Calculated properties

compound, space group, case, method, remark, vacuum work function [eV]
tetragonal Ga2Ti2Mg, P4/mbm, "(100)-oriented surface, slab thickness = 10.4 Å", PBEsol, -, 3.80
Hf3NbCN2, I4mm, "(100) surface, 9.0 Å film", HSE06, -, 2.91
tetragonal MnSrSb2, P4/nmm, "(101)-oriented surface, slab thickness = 8.1 Å", PBEsol, not the ground state, 3.66
tetragonal PdLaSi, I41md, "(110)-oriented surface, slab thickness = 12.0 Å", vdW-DF2, -, 3.44
cubic AlWNbTi, F-43m, "(110)-oriented surface, slab thickness = 6.7 Å", PBEsol, -, 4.51
Al, -, "thin (10-11)-oriented layer, ~11 Å thick, outermost Al replaced by Cu", PBEsol, -, 4.37
tetragonal Zn2Co5Mn, I4/mmm, "(100)-oriented surface, slab thickness = 10.0 Å", PBEsol, -, 4.98
Pt7Rh3, -, "thin (100)-oriented layer, t_film ≈ 14 Å, surface ∥ parent {110}_cubic, outermost Pt → Pd", PBEsol, -, 4.76
Ir2Ti2Mg, -, "thin (101)-oriented layer, about 11 Å thick, orientation given in the ordered crystal's axes, with rhodium in place of the outermost iridium", optPBE-vdW, -, 3.91
tetragonal In2PAs, P4/mmm, "(110)-oriented surface, slab thickness = 8.3 Å", r²SCAN, -, 4.84
orthorhombic Al4Ga2La, Cmmm, "(100)-oriented surface, slab thickness = 6.3 Å", LDA, -, 4.06
Gd2CuO4, I4/mmm, "(100) surface, 7.7 Å film", optPBE-vdW, -, 4.95
orthorhombic HfAs, Cmcm, "(001)-oriented surface, slab thickness = 10.9 Å", HISS, -, 2.92
cubic WV, Fd-3m, "(111)-oriented surface, slab thickness = 14.1 Å", AM05, -, 3.29
tetragonal AgBa5, P4/mmm, "(110)-oriented surface, slab thickness = 11.7 Å", r²SCAN+SOC, -, 2.26
Nb11Ta, -, "thin (001)-oriented layer, ~15 Å thick, outermost Nb replaced by Cr", HSE06, doubtful, 3.84
hexagonal BiAgBa, P-6m2, "(11-20)-oriented surface, slab thickness = 7.3 Å", r²SCAN, -, 3.29
rhombohedral AgPd2Y4, R-3m, "(10-11)-oriented surface, slab thickness = 4.2 Å", PBEsol, -, 2.59
tetragonal Ni2Mo, I4/mmm, "(001)-oriented surface, slab thickness = 10.7 Å", vdW-DF3-opt1, -, 4.51
YSc2Ni3, P4/mmm, "(110) surface, 6.8 Å film", r²SCAN, -, 3.43
tetragonal AuNdSb2, P4/nmm, "(100)-oriented surface, slab thickness = 6.6 Å", PBEsol, -, 3.99
cubic PtSnGe, F-43m, "(110)-oriented surface, slab thickness = 6.6 Å", HSE06, -, 4.56
Ru5Ir, P-62m, "(10-10) surface, 16.2 Å film", PBEsol, -, 4.49
rhombohedral CoLa2Si, R3m, "(11-20)-oriented surface, slab thickness = 6.1 Å", HISS, -, 2.74